r2SCAN shifted to the HSE06 gap with spin–orbit coupling predicts that W3Se4S2 (space group P-6m2) has a theoretical energy difference ΔE (absorption onset minus band gap) of 0.80 eV, a threshold energy for direct absorption of 10 per micrometer of 2.24 eV, a direct absorption coefficient at 589 nm of 6.8 per μm and a photovoltaic efficiency limit of a 0.5 μm film from direct optical transitions of 13.0 %.
r2SCAN+rVV10 shifted to the HSE06 gap gives Ga2Te2IBr (space group Cm) a theoretical energy difference ΔE (absorption onset minus band gap) of 0.43 eV, a threshold energy for direct absorption of 10 per micrometer of 3.16 eV, a direct absorption coefficient at 589 nm of 0.79 per μm and a photovoltaic efficiency limit of a 0.5 μm film from direct optical transitions of 14.2 %.
r2SCAN+rVV10 shifted to the HSE06 gap gives 2H-VSe2 (space group P6_3/mmc) a theoretical energy difference ΔE (absorption onset minus band gap) of 0.23 eV, a threshold energy for direct absorption of 10 per micrometer of 1.46 eV, a direct absorption coefficient at 589 nm of 40 per μm and a photovoltaic efficiency limit of a 0.5 μm film from direct optical transitions of 18.3 %.
r2SCAN+U shifted to the HSE06 gap predicts that LiCo(CO3)(PO4) (space group P21) has a theoretical energy difference ΔE (absorption onset minus band gap) of 0.13 eV, a threshold energy for direct absorption of 10 per micrometer of 2.92 eV, a direct absorption coefficient at 589 nm of 0.00 per μm and a photovoltaic efficiency limit of a 0.5 μm film from direct optical transitions of 7.8 %.
r2SCAN shifted to the HSE06 gap gives PrCdSbO (space group P4/nmm) (remark: 4f levels left out) a theoretical energy difference ΔE (absorption onset minus band gap) of 0.86 eV, a threshold energy for direct absorption of 10 per micrometer of 2.34 eV, a direct absorption coefficient at 589 nm of 1.5 per μm and a photovoltaic efficiency limit of a 0.5 μm film from direct optical transitions of 11.2 %.
r2SCAN shifted to the HSE06 gap gives Li4CaP2 (lithium calcium phosphide) (space group R-3m) a theoretical energy difference ΔE (absorption onset minus band gap) of 1.23 eV, a threshold energy for direct absorption of 10 per micrometer of 3.12 eV, a direct absorption coefficient at 589 nm of 0.00 per μm and a photovoltaic efficiency limit of a 0.5 μm film from direct optical transitions of 2.8 %.
r2SCAN+rVV10 shifted to the HSE06 gap gives Li4SmTm3Te8 (lithium samarium thulium telluride) (space group R-3m) (remark: 4f levels left out) a theoretical energy difference ΔE (absorption onset minus band gap) of 1.21 eV, a threshold energy for direct absorption of 10 per micrometer of 2.89 eV, a direct absorption coefficient at 589 nm of 0.18 per μm and a photovoltaic efficiency limit of a 0.5 μm film from direct optical transitions of 8.2 %.
r2SCAN shifted to the HSE06 gap gives Ag3AlS3 (silver aluminum sulfide) (space group P2_1/c) a theoretical energy difference ΔE (absorption onset minus band gap) of 0.48 eV, a threshold energy for direct absorption of 10 per micrometer of 3.04 eV, a direct absorption coefficient at 589 nm of 1.7 per μm and a photovoltaic efficiency limit of a 0.5 μm film from direct optical transitions of 17.0 %.